Calculated properties

monoclinic K3Al2GaSb3H3 in Cm
functional: MACE-MPA-0+D3(BJ) (machine-learned potential)
transverse speed of sound in a polycrystal: 2.058 km/s
elastic Debye temperature: 233.6 K

Sr2Mg2HfScPt4 in C222
functional: MACE-MPA-0 (machine-learned potential)
transverse speed of sound in a polycrystal: 1.670 km/s
elastic Debye temperature: 196.1 K

monoclinic Sr6SeSTe4 in C2/m
functional: MACE-MPA-0 (machine-learned potential)
transverse speed of sound in a polycrystal: 2.207 km/s
elastic Debye temperature: 222.6 K

orthorhombic Ta5Mo in Cmmm
functional: DFT-HSE06
transverse speed of sound in a polycrystal: 1.918 km/s
elastic Debye temperature: 247.7 K

MgCd2ZnTe4 in Cm
functional: MACE-MPA-0+D3(BJ) (machine-learned potential)
transverse speed of sound in a polycrystal: 1.582 km/s
elastic Debye temperature: 165.3 K

tetragonal FeCo2AlC in P4/mmm
functional: DFT-PBEsol
transverse speed of sound in a polycrystal: 4.481 km/s
elastic Debye temperature: 688.9 K

tetragonal Al3As2Sb in I-4m2
functional: DFT-PBEsol
transverse speed of sound in a polycrystal: 2.987 km/s
elastic Debye temperature: 338.8 K

monoclinic ordered PbSn2Te1.5Se1.5 in C2/m
functional: DFT-PBEsol
remark: doubtful: it relaxed to a cell whose proportions differ from the given one's by over 8%
transverse speed of sound in a polycrystal: 1.986 km/s
elastic Debye temperature: 213.1 K

tetragonal Li2HfZn2In in I4/mmm
functional: PET-OMAD-S (machine-learned potential)
transverse speed of sound in a polycrystal: 2.107 km/s
elastic Debye temperature: 274.5 K

triclinic OsSi4As4 in P1
functional: DFT-PBEsol
transverse speed of sound in a polycrystal: 3.559 km/s
elastic Debye temperature: 442.5 K

monoclinic Sr5MgSe6 in C2/m
functional: DFT-PBEsol
transverse speed of sound in a polycrystal: 2.503 km/s
elastic Debye temperature: 271.7 K

monoclinic VAl in P21/m
functional: DFT-r2SCAN
transverse speed of sound in a polycrystal: 4.265 km/s
elastic Debye temperature: 585.3 K

monoclinic LiCuGa2SeS3 in Cm
functional: PET-OMat-S (machine-learned potential)
transverse speed of sound in a polycrystal: 2.728 km/s
elastic Debye temperature: 331.6 K

Mg2CdZnSe2S2 in C2
functional: DFT-PBEsol
transverse speed of sound in a polycrystal: 2.211 km/s
elastic Debye temperature: 257.3 K
hole mass (harmonic mean over directions): 0.412 m_e

trigonal HfFe2Pd9 in P-3m1
functional: MACE-MPA-0 (machine-learned potential)
remark: not the ground state
transverse speed of sound in a polycrystal: 2.596 km/s
elastic Debye temperature: 347.3 K

trigonal InAl2SbAs2 in P3m1
functional: DFT-r2SCAN
transverse speed of sound in a polycrystal: 2.756 km/s
elastic Debye temperature: 304.6 K